Computed values

- short-circuited Mo(110)/Hf0.5Zr0.5O2(001)/Mo(110) capacitor with a polar Pca2_1 film, 8 cation planes thick, ordered alloy, bcc Mo strained to fit the film, abrupt single-domain model, polarization counted from cubic fluorite, polarized from bottom to top, with one added O atom between cation planes 6 and 7 from the bottom, one per 79 Å², neutral cell, planes counted from the interface that the polarization points away from: r2SCAN+rVV10 (remark: not checked against measurements) defect-induced band shift relative to the Fermi level in cation plane 7 0.29 eV, defect-induced band shift relative to the Fermi level in cation plane 8 -0.05 eV